Simulation summary

An H atom (neighbours Zn at 1.58 Å (which has 3 O), Ga at 1.99 Å (4 O); nearest O at 2.45 and 2.46 Å) at an O vacancy holding one H (charge -1; as H on metal; the missing O was bonded to 1 Ga and 3 Zn; nearest metals Zn at 2.0 Å, Ga at 2.0 Å, In at 2.1 Å, Zn at 2.8 Å and Ga at 2.9 Å) in InGaZnO<sub>4</sub> (amorphous, quench rate = 3 K/ps) was studied in LAK on r2SCAN geometries (remark: such values missed their lab check, which had only other elements; a learned potential made the glass; metals trap two of the electrons, and in HSE06 such forms are almost never as stable as charge +1), where its C_Q(²H) equals 0.058 MHz and its asymmetry parameter of the nuclear quadrupole interaction equals 0.41.